Simulation summary

compound	symmetry	system	theory	remark	result
α-quartz SiO2	P3221	Be on Si's site, charge -1, spin 1/2, about C1 symmetry, nucleus: Si with 4 O at 1.61 to 1.63 Å, 3.51 Å from the atom with the most spin	r2SCAN on HSE06 geometries	the isotropic part lacks core polarization	isotropic ²⁹Si hyperfine coupling a 17.0 MHz; axial ²⁹Si hyperfine coupling b (A∥ = a + 2b) -1.61 MHz
bare W(110)	-	tricarbonyl(trimethylenemethane)ruthenium adsorbed on a full inhibitor layer of acetic acid (bound by AcOH → C2H3O2* + ½ H2; 7.4 per nm²), 1.48 nm² cell	r2SCAN+rVV10	-	shortest distance from the molecule's C to an inhibitor's H 2.84 Å; height of the precursor's Ru above the undisturbed layer's top heavy atom 4.0 Å; net Bader charge of the adsorbed molecule -0.01 e
gas-phase reaction PdMe2(cod) → PdMe(cod) + Me	-	cod: 1,5-cyclooctadiene	a collision-limit estimate on ωB97M-V//PBE0-D3(BJ)	not checked against measurements	log10 of an upper bound on the high-pressure rate constant in s⁻¹ (200 °C) -6.6; log10 of an upper bound on the high-pressure rate constant in s⁻¹ (300 °C) -2.1; log10 of an upper bound on the high-pressure rate constant in s⁻¹ (400 °C) 1.0
amorphous In-Ga oxide (In:Ga = 1:5)	-	Ga atom (neighbours O at 1.90, 1.90, 1.97, 1.99 and 2.02 Å; nearest metal Ga at 2.88 Å; 5.86 Å from the defect) at an O vacancy holding one H (charge 0; as H on metal; the missing O was bonded to 3 Ga; nearest metals Ga at 1.7 Å, Ga at 1.9 Å, Ga at 2.2 Å, In at 3.1 Å and Ga at 3.4 Å)	LAK on r2SCAN geometries	not checked against measurements; a learned potential made the glass; the isotropic part lacks core polarization; this form is never the stable one in HSE06	isotropic ⁶⁹Ga hyperfine coupling 158 MHz; principal ⁶⁹Ga hyperfine value (smallest in size) 152 MHz; principal ⁶⁹Ga hyperfine value (middle in size) 152 MHz; principal ⁶⁹Ga hyperfine value (largest in size) 168 MHz
Ru(0001), with a quarter layer of O in hcp hollows (2×2)	-	surface Ru atom (bonded to H, O and 9 Ru; 1.1 Å below the adsorbate-free surface's top heavy atom) beside reacted GeH4 (split into GeH3 (on Ru) and H (on Ru)), coverage 0.99 per nm²	PBEsol ΔSCF on r2SCAN+rVV10 geometries	its lab check passed, but had no case like this; other products may be lower	core-level Ru 3d5/2 binding energy (from the Fermi level, calibrated to one measured line) 280.03 eV; core-level Ru 3d5/2 binding-energy shift (relative to the substrate's own line) 0.04 eV
originally bare (10-10) face of wurtzite-type ZnO after uptake of 6.0 HCl molecules per square nanometer	-	surface unit cell of 1.34 nm²	r2SCAN+rVV10	from a provisional projection	mean Cl-Zn ICOHP (added Cl bonded to 2 Zn) -1.43 eV; mean Cl-Zn bond order ICOBI (added Cl bonded to 2 Zn) 0.22
Co (cobalt)	P63/mmc	diffusion of interstitial H, FM spin configuration	r2SCAN on rescaled RPBE geometries	the same calculation in RPBE missed its lab check on activation energies; this functional tends to overestimate metals' moments	migration barrier for diffusion in three dimensions (without zero-point energy) 0.57 eV; migration barrier for diffusion in three dimensions (with zero-point energy from RPBE) 0.60 eV
cluster of 6 Pt atoms on the clean Ta termination of θ-TaN(0001)	-	energetically best arrangement flat on the substrate	GGA-PBEsol	-	shortest Pt-Pt distance within the cluster 2.82 Å; shortest distance to a surface Ta atom 2.54 Å; net Bader charge on the cluster -4.52 e; net Hirshfeld spin moment on the cluster 0.0 μB; adhesion energy against the free cluster frozen in this shape (positive if bound) 28.52 eV
Si in place of one Ni atom 4.0 Å below the Ni/Si-terminated NiSi(111) surface	-	axes b < a < c	rev-vdW-DF2	-	height of Si above the clean surface's top atoms -3.95 Å; displacement of Si from the lattice site 0.08 Å; distance from Si to the nearest Si 2.41 Å; distance from Si to the nearest Ni 2.53 Å; Bader charge of Si 0.12 e; largest displacement of a host atom 0.21 Å
Si(100)-(2×1), with one H on each dimer atom	-	reaction Si-H* + HfCl4 → Si-HfCl3* + HCl (ligand exchange on a hydrogen-ended surface), 1.18 nm² cell	transition-state theory on ωB97M-V//r2SCAN+rVV10	not checked against measurements; the products lie above the transition state	log10 of the rate of crossing the barrier in s⁻¹ (from the gas at 1 Torr, per free site, 100 °C) -15.8; log10 of the rate of crossing the barrier in s⁻¹ (from the gas at 1 Torr, per free site, 200 °C) -12.1; log10 of the rate of crossing the barrier in s⁻¹ (from the gas at 1 Torr, per free site, 300 °C) -9.6; log10 of the rate of crossing the barrier in s⁻¹ (from the gas at 1 Torr, per free site, 400 °C) -7.9; log10 of the rate constant of crossing the barrier in s⁻¹ (from the adsorbed state, 100 °C) -11.4; log10 of the rate constant of crossing the barrier in s⁻¹ (from the adsorbed state, 200 °C) -6.2
monoclinic hafnium oxide	-	Rh dopant on a Hf site (Rh_{Hf}), M_tot = 0 μ_B at q = -3, M_tot = 1 μ_B at q = -4, metastable state at q = -3	HISS	a lower electronic state was found; one charge is never the lowest (negative U); such barriers missed their lab check, and real ones can be far lower	classical capture barrier from the configuration-coordinate curves (electron capture at charge -3) 0.04 eV; Marcus capture barrier (electron capture at charge -3) 0.03 eV
Cu (copper)	Fm-3m	free-standing 4.95 nm thick (111) film, 24 monolayers, 300 K, transport along [10-1]	r²SCAN	not checked against measurements	ballistic conductance per width (Fermi level shifted by -0.2 eV) 72.9 G₀/nm; ballistic conductance per width (Fermi level shifted by -0.1 eV) 73.2 G₀/nm; ballistic conductance per width (Fermi level shifted by +0.1 eV) 74.2 G₀/nm; ballistic conductance per width (Fermi level shifted by +0.2 eV) 74.2 G₀/nm
the aqueous half-reaction [Cu(C3H10N2)(H2O)3]²⁺ + e⁻ ⇌ [Cu(C3H10N2)(H2O)]⁺ + 2 H2O	-	ligand, in any protonation state: 1,3-diaminopropane	PBE0-D3(BJ)/SMD//B3LYP-D4 with no outer waters and a literature proton hydration energy	the same calculation in ωB97M-V/SMD missed its lab check; the method's mean absolute error on like measurements is 0.38 V; a structure keeps a stray imaginary mode	standard reduction potential vs SHE 0.15 V
a-InGaZnO4	-	In atom (bonded to 6 O; 3.66 Å from the defect) at an O vacancy holding one H (charge +1; as H on metal; the missing O was bonded to 1 In, 2 Ga and 1 Zn; nearest metals Ga at 1.8 Å, Zn at 2.1 Å, In at 2.3 Å, Ga at 2.3 Å and Ga at 3.4 Å)	r²SCAN	not checked against measurements; a learned potential made the glass; without the cell's charged background, about 0.2 eV higher per unit of positive charge; with the core hole its sign may differ	initial-state In 1s binding-energy shift (relative to its element's mean in the defect-free film) -0.14 eV; initial-state In 1s binding-energy shift (relative to the same atom without the defect) -0.03 eV
chlorine–potassium neutral-atom pair in isolation	-	lowest-lying state found, measured from the free-atom dissociation limit	scalar-relativistic CCSD(T)	not checked against measurements	interaction energy (1.6 Å apart) 9.249 eV; interaction energy (1.8 Å apart) 2.474 eV; interaction energy (2 Å apart) -1.240 eV; interaction energy (2.2 Å apart) -3.105 eV
gas-phase dissociative electron attachment e⁻ + HfF4(NHMe2) → HfF4⁻ + HNMe2	-	-	PBE0-D3(BJ)//ωB97X-D3(BJ)	not checked against measurements	thermochemical threshold energy at 0 K 0.73 eV
hydrogenated silicon nitride glass (SiN:H, H atomic fraction 20%) represented by Si44N62H26	-	one Ar atom, in one cell's bottleneck window, ringed by 7 silicon and 7 nitrogen atoms, centered 1.12 Å from the nearest atom of the unperturbed matrix, closest approach 2.01 Å between argon and hydrogen	r2SCAN+rVV10	not checked against measurements; the glass is a bond-switching model	barrier to permeation (highest point of the easiest path through the glass, relative to the free gas) 5.23 eV; barrier to diffusion (highest point of the easiest path through the glass, relative to the lowest site) 4.81 eV; zero-point correction to the barrier to permeation 0.03 eV
gaseous Fe(CO)3(NH3)⁻	-	doublet, anion of: amminetricarbonyliron	ωB97X-D3(BJ)	-	zero-point energy 1.670 eV
gas-phase reaction CH3CHNCH3 → CH3CHNCH2 + H	-	-	PBE0-D3(BJ)	not checked against measurements	reaction enthalpy at 298 K 351.0 kJ/mol; reaction entropy at 298 K and 1 bar 119 J/(mol K)
sulfur–nickel neutral-atom pair in isolation	-	lowest electronic state found, interaction energy divided by the bare nuclear Coulomb repulsion	scalar-relativistic r2SCAN	not checked against measurements	screening function (1.1 Å apart) 0.00544; screening function (1.2 Å apart) 0.00344; screening function (1.3 Å apart) 0.00197; screening function (1.4 Å apart) 0.000891; screening function (1.5 Å apart) 0.000111; screening function (1.6 Å apart) -0.000437
the gas-phase ligand exchange Ru(EtCp)2 + AlH3 → RuH(EtCp) + AlH2(EtCp)	-	-	transition-state theory with Eckart tunneling on PW6B95-D3(BJ)//ωB97X-D3(BJ)	not checked against measurements; in ωB97M-V at 300 °C it's limited by the products' separation, so only an upper bound	log10 of the rate constant in cm³ molecule⁻¹ s⁻¹ (100 °C, high-pressure limit) -43.5; log10 of the rate constant in cm³ molecule⁻¹ s⁻¹ (200 °C, high-pressure limit) -35.4; log10 of the rate constant in cm³ molecule⁻¹ s⁻¹ (300 °C, high-pressure limit) -30.1; log10 of the rate constant in cm³ molecule⁻¹ s⁻¹ (400 °C, high-pressure limit) -26.4
amorphous In-Ga-Zn oxide (In:Ga:Zn = 1:3:6)	-	12 O atoms (those within 4 Å of the defect) at an O vacancy holding one H (charge +1; as H on metal; the missing O was bonded to 1 In, 1 Ga and 1 Zn; nearest metals Ga at 2.0 Å, Zn at 2.3 Å, In at 2.7 Å, Zn at 3.3 Å and Zn at 3.5 Å)	r²SCAN	not checked against measurements; a learned potential made the glass; includes a lasting rearrangement of the glass; without the cell's charged background, about 0.2 eV higher per unit of positive charge	mean initial-state O 1s binding-energy shift (relative to the same atoms without the defect) 0.13 eV
argon–rhenium neutral-atom pair in isolation	-	classical trajectories on the repulsive branch of the lowest potential curve found, at the stated c.m. energy	scalar-relativistic CCSD(T)	not checked against measurements	momentum-transfer cross section (at 100 eV) 4.26 Å²; momentum-transfer cross section (at 300 eV) 2.63 Å²; momentum-transfer cross section (at 1000 eV) 1.42 Å²
amorphous phase of In-Ga-Zn-O with 4:2:3 cation stoichiometry	-	In atom (with a share of the trapped electrons; neighbours O at 2.08, 2.11 and 2.13 Å; nearest metal Zn at 2.63 Å; 3.43 Å from the defect) at interstitial H (charge -1; as a hydroxyl; nearest metals Zn at 2.3 Å, Zn at 2.3 Å, Zn at 2.5 Å, In at 2.7 Å and In at 3.1 Å)	r2SCAN ΔSCF	not checked against measurements; a learned potential made the glass; it may ionize in a larger cell; metals trap two of the electrons, and in HSE06 such forms are almost never as stable as charge +1; without the cell's charged background, about 0.2 eV higher per unit of positive charge	core-level In 3d binding-energy shift (relative to its element's mean in the defect-free film) -0.91 eV
gas-phase dissociative electron attachment e⁻ + Mo(NtBu)(NH2)2 → Mo(NtBu)(NH2) + NH2⁻	-	-	r2SCAN-D4//ωB97X-D3(BJ)	not checked against measurements; a ground state's spin is unsure	thermochemical threshold energy at 0 K 2.67 eV
CH3N(ads) → CH2N(ads) + H(ads) on tetragonal MoSi2(110) (Mo/Si termination)	-	-	rev-vdW-DF2	-	C-H distance in the transition state (breaking bond) 1.74 Å; magnitude of the transition state's imaginary frequency (rigid slab) 725 cm-1; net Bader charge on the adsorbate in the transition state -1.45 e; zero-point correction to the forward barrier -0.15 eV
anatase-type TiO2 with Ti-site co-doping by 2 Al and 1 Mo per 8 formula units	-	lowest-energy configuration found, zero stress	GGA-PBEsol	the same calculation in r2SCAN+rVV10 missed its lab check; these methods wrongly put other TiO2 phases below rutile	energy relative to the rutile phase -37.1 meV per formula unit
the gas-phase ion-pair formation e⁻ + Co(CO) → Co⁻ + CO⁺ + e⁻	-	-	r2SCAN-D4//ωB97X-D3(BJ)	not checked against measurements	thermochemical threshold energy at 0 K 14.52 eV
an isolated pair of neutral K and Pb atoms	-	lowest electronic state found, spin-unrestricted	scalar-relativistic Hartree-Fock	unlike r2SCAN's	net number of unpaired spins (0.45 Å apart) 3; net number of unpaired spins (2 Å apart) 3
gaseous GeCl3Br	-	name: bromotrichlorogermane	binary-encounter-Bethe (BEB) theory on Hartree-Fock orbitals with an ωB97M-V threshold	not checked against measurements	peak total electron-impact ionization cross section 15.2 Å²; electron energy at the peak of the ionization cross section 68 eV
the gas-phase dissociative ionization e⁻ + GeH2(PMe3) → GeH2 + PMe3⁺ + 2 e⁻	-	-	B2GP-PLYP-D3(BJ)//ωB97X-D3(BJ)	not checked against measurements	thermochemical threshold energy at 0 K 9.22 eV
solid B3N3H12 (SMILES [BH2-]1[NH2+][BH2-][NH2+][BH2-][NH2+]1)	-	molecular crystal, space group Pbcm, 4 formula units per primitive cell	r2SCAN+rVV10//rev-vdW-DF2	the same calculation in rev-vdW-DF2 missed its lab check on differences between like compounds	static sublimation energy (no vibrations) 122.9 kJ/mol; sublimation enthalpy at 298 K 118.3 kJ/mol